ZrAuCu4 intermetallic in F-43m was studied in HLE17 (remark: doubtful: the average over energy may be far from the value at the Fermi level itself, and can even change the other way), where its density of states within about 0.4 eV of the Fermi level equals 0.402 states/eV per atom.

Within DFT-LDA, tungsten nickel phosphide (WNiP) in P-62m is found to have a density of states within about 0.4 eV of the Fermi level of 0.593 states/eV per atom.

Within r²SCAN+D3(BJ)-ATM, Ca4Mg in I4/m is found to have a density of states within about 0.4 eV of the Fermi level of 1.040 states/eV per atom.

A neutral vacancy on the iridium sublattice (site 1 of 3) in calcium iridium boride (Ca2Ir5B4) in Fmmm (44-atom supercell) was studied in DFT (PBEsol), where its density of states within about 0.4 eV of the Fermi level equals 0.232 states/eV per atom.

Within HSE06 hybrid DFT, nickel-site palladium in nickel monosilicide in Pmmn (site fraction 1/16) is found to have a density of states within about 0.4 eV of the Fermi level of 0.207 states/eV per atom.

A neutral aluminum-on-rhodium antisite (12-fold site) in Rh3Al intermetallic in P4/mbm (32-atom supercell) was studied in optPBE-vdW, where its density of states within about 0.4 eV of the Fermi level equals 0.812 states/eV per atom.

Ruthenium-site lead in CsCl-type TiRu (doped with 25% lead) was studied in DFT-LDA, where its density of states within about 0.4 eV of the Fermi level equals 0.884 states/eV per atom.

Within BEEF-vdW, calcium-site tantalum in CaPd2Ga3 intermetallic in P6/mmm (site fraction 1/6) is found to have a density of states within about 0.4 eV of the Fermi level of 0.406 states/eV per atom.

Within HSE06 hybrid DFT, tungsten-site antimony in tungsten digermanide in I4/mmm (site fraction 1/9) is found to have a density of states within about 0.4 eV of the Fermi level of 0.233 states/eV per atom.

Within r2SCAN meta-GGA, gold-site calcium in Nb3Au2 intermetallic in I4/mmm (site fraction 1/10) is found to have a density of states within about 0.4 eV of the Fermi level of 0.627 states/eV per atom.

A neutral B interstitial in Ir2Rh9Co in P4/mmm (48-atom cell) was studied in DFT (PBEsol) (remark: not the ground state), where its density of states within about 0.4 eV of the Fermi level equals 1.275 states/eV per atom, its spin polarisation near the Fermi level equals 0.02 % and its largest spin moment on one atom equals 1.602 μB.

Within r2SCAN meta-GGA, W2V2S7Se in Cm is found to have a density of states within about 0.4 eV of the Fermi level of 0.196 states/eV per atom, a spin polarisation near the Fermi level of -52.32 % and a largest spin moment on one atom of 0.944 μB.